DFT results

InGa₃As₄ (P3m1, #156) by DFT (PBE) (remark: doubtful) → shear modulus (Hill average) 31.87 GPa, Young's modulus (Hill average) 80.42 GPa, elastic constant C11 99.20 GPa, elastic constant C12 41.11 GPa, elastic constant C13 24.66 GPa, elastic constant C33 127.1 GPa
wurtzite MgSe (P63mc) by r2SCAN meta-GGA → elastic constant C33 76.93 GPa, elastic constant C44 16.25 GPa, Poisson's ratio (Hill average) 0.345, longitudinal speed of sound in a polycrystal 4.743 km/s, transverse speed of sound in a polycrystal 2.309 km/s, elastic Debye temperature 260.1 K
GeSi₂ (I4̄m2, #119) by GFN1-xTB (tight binding) → lowest optical phonon at the zone centre (negative if imaginary) 82.54 cm⁻¹
YScSi₂O₇ (C2, #5), +1.6% biaxial strain in the (100) plane by DFT (PBEsol) (remark: doubtful) → hole mass (harmonic mean over directions) 3.087 m_e
ZrTi₂N₃ (C2/m, #12), Immm order by r2SCAN meta-GGA → theoretical band gap 0.00 eV
GaLuO₃ (R3̄, #148) by DFT (PBEsol) → density 8.464 g/cm³, mean distance to the nearest neighbour 2.002 Å, lattice constant a 5.292 Å; vs experiment: GaLuO3 (phase not stated): density = 8.8 g/cm³
Hf₂ZrTi₂N₅ (R3̄m, #166), +1.5% uniaxial strain along [0001], other dimensions held by MACE-MPA-0 (machine-learned potential) → energy relative to the unstrained cell 3.120 meV/atom, uniaxial stress, positive in tension 6.013 GPa
Si₇C₉ (Pmm2, #25), at 1.5 GPa by rVV10 → volume 13.4 Å³/atom
Fe₃Cu (Cmmm, #65) by DFT (PBEsol) → density 8.669 g/cm³, mean distance to the nearest neighbour 2.448 Å, lattice constant a 4.980 Å, lattice constant b 7.262 Å, lattice constant c 2.448 Å, mean distance from the Fe site to its 12 nearest neighbours 2.502 Å
wurtzite magnesium sulphide (P6₃mc, #186), started as Cmc21 by GW (G0W0 from PBE) → theoretical band gap 5.13 eV
PbCdS₂ (P4/mmm, #123) by DFT-LDA → theoretical band gap 0.00 eV
BaMgPt₆O₈ (Pm3̄, #200) by TPSS (remark: doubtful) → density of states within about 0.4 eV of the Fermi level 0.240 states/eV per atom